Computed values

| Compound | System | Method | Remark | Vacancy-assisted diffusion activation energy measured from the Ti self-diffusion value (difference of migration barriers, less the binding to the vacancy) [eV] |
|---|---|---|---|---|
| substitutional Cu on the Ti site in amorphous TiSi | averaged over sites | PBEsol on r2SCAN geometries | not checked against measurements; a learned potential made the glass; other atoms move most in some hops; some hops differ from the host atom's; sites were chosen for an easy hop of the host's atom | -0.62 |
| Na on Ti's site in amorphous Ti42Si8N50 | mean over sites | r²SCAN | not checked against measurements; a learned potential made the glass; other atoms move most in some hops; some hops don't start from their lowest state; only 2 sites gave a value; sites were chosen for an easy hop of the host's atom | -0.21 |
| substitutional Mg on the Ti site in amorphous Ti$_{42}$Si$_{8}$N$_{50}$ | averaged over sites | RPBE on r2SCAN geometries | not checked against measurements; a learned potential made the glass; some hops don't start from their lowest state; other atoms move most in some hops; some hops differ from the host atom's; only 2 sites gave a value; sites were chosen for an easy hop of the host's atom | -0.52 |
| substitutional Sn on the Ti site in amorphous Ti$_{42}$C$_{17}$N$_{41}$ | averaged over sites | RPBE on r2SCAN geometries | not checked against measurements; a learned potential made the glass; some hops differ from the host atom's; some hops end in hardly any well; sites were chosen for an easy hop of the host's atom | -1.36 |
| substitutional Au on the Ti site in amorphous Ti$_{42}$C$_{17}$N$_{41}$ | averaged over sites | r²SCAN | not checked against measurements; a learned potential made the glass; some hops differ from the host atom's; some hops don't start from their lowest state; only 2 sites gave a value; sites were chosen for an easy hop of the host's atom | -1.62 |
| substitutional Ru on the Ti site in amorphous Ti$_{42}$Si$_{8}$N$_{50}$ | averaged over sites | r²SCAN | not checked against measurements; a learned potential made the glass; some hops don't start from their lowest state; some hops differ from the host atom's; the electronic state varies in some hops; other atoms move most in some hops; sites were chosen for an easy hop of the host's atom | 0.18 |
| substitutional Na on the Ti site in amorphous TiSi | averaged over sites | r²SCAN | not checked against measurements; a learned potential made the glass; only 1 site gave a value; sites were chosen for an easy hop of the host's atom | -0.90 |
| Al on Ti's site in amorphous Ti42Si8N50 | mean over sites | r²SCAN | not checked against measurements; a learned potential made the glass; other atoms move most in some hops; some hops differ from the host atom's; sites were chosen for an easy hop of the host's atom | -0.81 |
| substitutional Au on the Ti site in amorphous Ti$_{42}$Si$_{8}$N$_{50}$ | averaged over sites | RPBE on r2SCAN geometries | not checked against measurements; a learned potential made the glass; some hops differ from the host atom's; some hops don't start from their lowest state; other atoms move most in some hops; sites were chosen for an easy hop of the host's atom | -0.72 |